Calculated properties

GGA-PBEsol gives C2GeSi5 in Amm2 a mean distance from C to its 4 nearest neighbours of 1.973 Å.
GGA-PBE predicts that neutral O at an interstitial site in MoN in P63/mmc (32-atom cell) has a largest shift of a host atom of 0.514 Å.
mBJ predicts that Al4N6ScY in Pm has a mean electron mass of 0.45 m_e.
PBE0 gives SnSiO4 in P2 a calculated widest gap near the Fermi level of 5.293 eV and a calculated gap between filled and empty levels of 5.293 eV.
LDA gives the FePdSi2 (001) surface in P21 (9.3 Å film) (remark: doubtful) a work function of 4.86 eV.
LDA gives Ag substituting for Cu in CuO in P42/mmc (6.25% Ag) (remark: doubtful: the average over energy may be far from the value at the Fermi level itself, and can even change the other way) a density of states within about 0.4 eV of the Fermi level of 0.563 states/eV per atom.
revPBE predicts that the Pb2SSe (11-20) surface in R-3m (4.3 Å film) has an electron affinity of 2.80 eV.
GGA-PBEsol predicts that a (010) slab of O5V2 (about 12 Å thick, with S for the outermost O) has a mean distance to the nearest neighbour of 1.742 Å, a height between the outermost atoms of 11.53 Å and a distance from a replaced site to the nearest atom of the rest of the film of 2.220 Å.
GGA-PBE predicts that the CGeSi2 (11-20) surface in R3m (5.2 Å film) has a density of states within about 0.2 eV of the Fermi level of 0.319 states/eV per atom.
GGA-PBEsol gives NiPtSi2 in Pmn21 a lattice constant a of 3.495 Å, a lattice constant b of 5.342 Å, a lattice constant c of 5.762 Å, a density of 9.570 g/cm³, a mean distance to the nearest neighbour of 2.345 Å and a shortest distance between two atoms of 2.342 Å.
r²SCAN predicts that pyrite-type PdSe2 has a density of states within about 0.4 eV of the Fermi level of 0.553 states/eV per atom.
SevenNet-0 (machine-learned potential) predicts that Ge4Si3Sn in P-43m has a volume of 23.4 Å³/atom.
r2SCAN+D3(BJ) gives Pt3S2Se4 in P3m1 a lattice constant a of 3.670 Å and a lattice constant c of 15.54 Å.
GLLB-SC gives the (100) surface of LiSiNO in Pca21 (5.2 Å film) a calculated band gap of 6.67 eV.
r2SCAN+D3(BJ) gives a two-dimensional (2D) nanosheet of GaInSe2 in P3m1 (4 layers) a calculated smallest direct gap of 1.078 eV.
r²SCAN gives a (001) slab of MnTe2 (about 8 Å thick, with Sn for the outermost Mn) a net moment of 0.32 μB/atom.
HSE gives Si3GeO8 in C2 (remark: doubtful: it includes the strain energy of another functional's geometry) an energy of mixing from SiO2 and GeO2 in the P43212 structure of 7.218 meV/atom.
GGA-PBE gives the C3HfNbW2 (11-20) surface in R3m (6.3 Å film) a mean distance to the nearest neighbour of 2.075 Å, a distance between the film's outermost nuclei of 4.864 Å and a shortest distance between two atoms of 1.997 Å.
AM05 predicts that Al3CoRu2 in P-3m1 has a volume of 12.6 Å³/atom.
r²SCAN gives shandite-type Pb2Rh3Se2 a density of states within about 0.4 eV of the Fermi level of 0.465 states/eV per atom.
GGA-PBE predicts that a Sc-for-Nb substitution (site 2 of 2) in C4Nb3Zr in R-3m (1 in 12) has a substitution energy of -0.65 eV.
r²SCAN predicts that EuO3Ti in I4/mcm has a density of states within about 0.4 eV of the Fermi level of 0.739 states/eV per atom, a spin polarisation near the Fermi level of 73.96 % and a largest spin moment on one atom of 6.405 μB.
GGA-PBE gives GeMg4O12SiTi2 in R3 (remark: doubtful: the cell and its end members may not have kept one structure) an energy of mixing from Mg2TiGeO6 and Mg2TiSiO6 in the R3 structure of 3.513 meV/atom.
r²SCAN gives neutral Si on the C site (site 3 of 3) in C3Ge2Si in Cm (36-atom cell, from the pure elements) a defect formation energy of 0.84 eV.